First-principles data

SnS (P2₁/m) (fixed SnSe cell) was studied in r2SCAN+rVV10, where its direction-averaged hole mass mh (harmonic mean) equals 0.295 m0. As measured, unstrained SnS (orthorhombic, Pnma) has a hole mass of 0.95 m_e (density-of-states). Within PBEsol, CrGaB₂O₆ (R-3) (uniaxially strained by +2.25% along [0001]) (remark: doubtful) is found to have a direction-averaged hole mass mh (harmonic mean) of 4.132 m0. BeHg2SSe2 (Imm2) was studied in LMBJ, where its direction-averaged hole mass mh (harmonic mean) equals 0.281 m0. Within LDA, PtS₂Cl₆ (P-1) (remark: doubtful) is found to have a direction-averaged hole mass mh (harmonic mean) of 2.600 m0. Within MS2, PbSrInSbO₆ (F-43m) (remark: doubtful) is found to have a direction-averaged hole mass mh (harmonic mean) of 1.259 m0. C₄H₄O₂ (P2₁) (1 GPa) was studied in HSE06+D3 (remark: doubtful: two programs disagree under rVV10), where its direction-averaged hole mass mh (harmonic mean) equals 2.529 m0. SbGaO₂S (P4mm) was studied in PBEsol+D3(BJ), where its direction-averaged hole mass mh (harmonic mean) equals 0.530 m0. Within r2SCAN+D3(BJ), In₇GaSe₄S₄ (P3m1) ((0001) in-plane biaxial strain of +3%) is found to have a direction-averaged hole mass mh (harmonic mean) of 0.261 m0, a strain energy Es of 13.26 meV/atom and an average in-plane normal stress (+ tensile, − compressive) of 2.502 GPa. Within r²SCAN, Mg₂TiO₄ (Imma) (-2.4% biaxial (010) strain at constant perpendicular cell length) (remark: doubtful) is found to have a direction-averaged hole mass mh (harmonic mean) of 2.054 m0. Within rev-vdW-DF2, Al2IBr (C2/m) (on the lattice of Ga2IBr) (remark: doubtful: the gap is so narrow that the bands may be inverted) is found to have a direction-averaged hole mass mh (harmonic mean) of 0.298 m0. Within r²SCAN, Sc₂In₃BN₆ (P3m1) (remark: doubtful) is found to have a direction-averaged hole mass mh (harmonic mean) of 1.402 m0. Within AM05+U, Sr₂ZrTiO₆ (P4/mmm) (fixed Ca₂ZrTiO₆ cell) (remark: doubtful) is found to have a direction-averaged hole mass mh (harmonic mean) of 1.237 m0. SiO₂ (P2₁/c) ((100) in-plane biaxial strain of -2.25%) was studied in TASK, where its direction-averaged hole mass mh (harmonic mean) equals 2.496 m0. Within TM, huanzalaite (MgWO₄) (uniaxially strained by -0.5% along [010]) (remark: doubtful) is found to have a direction-averaged hole mass mh (harmonic mean) of 3.559 m0. Within HSE06, Sr₂CaNBi (P4/mmm) is found to have a direction-averaged hole mass mh (harmonic mean) of 0.164 m0. elpasolite Cs₂NaYbCl₆ ((001) in-plane biaxial strain of -1.2%) was studied in r²SCAN (remark: doubtful), where its direction-averaged hole mass mh (harmonic mean) equals 1.714 m0. Within GLLB-SC, Cd₂GeTe₄ (I-42m) is found to have a direction-averaged hole mass mh (harmonic mean) of 0.305 m0. BeFeSi (I4mm) was studied in HLE17 (remark: doubtful: the gap is so narrow that the bands may be inverted), where its direction-averaged hole mass mh (harmonic mean) equals 0.307 m0. cubic PbHfO₃ was studied in MS2, where its direction-averaged hole mass mh (harmonic mean) equals 0.460 m0. C₂₆H₃₄N₄ (P-1) was studied in r2SCAN+rVV10, where its direction-averaged hole mass mh (harmonic mean) equals 2.089 m0. C₂N₄O₄S₃ (C2/c) (1.5 GPa) was studied in optB88-vdW, where its direction-averaged hole mass mh (harmonic mean) equals 3.171 m0. C₁₅H₁₅N₃O₂ (P-1) (4 GPa) was studied in vdW-DF2, where its direction-averaged hole mass mh (harmonic mean) equals 2.294 m0. Within r²SCAN, CsInSe₃ (Cc) is found to have a direction-averaged hole mass mh (harmonic mean) of 1.663 m0. Within PBEsol, Ag₄Cd₂SnGeS₈ (Pm) (1.5 GPa) is found to have a direction-averaged hole mass mh (harmonic mean) of 0.245 m0. Within TASK, Zn₂AlNSe₂ (Cmc2₁) is found to have a direction-averaged hole mass mh (harmonic mean) of 0.553 m0. AuS₂Cl (C222₁) (uniaxially strained by -1% along [100]) was studied in PBEsol+D3, where its direction-averaged hole mass mh (harmonic mean) equals 1.611 m0. Within PBEsol, α-Sn2P2O7 (P21/c) is found to have a direction-averaged hole mass mh (harmonic mean) of 1.119 m0. Within LDA, AuAsS₄ (C2/c) is found to have a direction-averaged hole mass mh (harmonic mean) of 1.711 m0. Ba2BiAsO2Te3 (Cm) was studied in PBEsol, where its direction-averaged hole mass mh (harmonic mean) equals 0.299 m0. Pd₂TeSeO₆ (Cm) (uniaxially strained by -1% along [010]) was studied in rVV10 (remark: doubtful), where its direction-averaged hole mass mh (harmonic mean) equals 2.258 m0. ScBiO3 (C2/m) was studied in mBJ, where its direction-averaged hole mass mh (harmonic mean) equals 1.874 m0. BaSBr (C2/m) was studied in PBEsol (remark: doubtful: two programs disagree under PBEsol), where its direction-averaged hole mass mh (harmonic mean) equals 2.701 m0.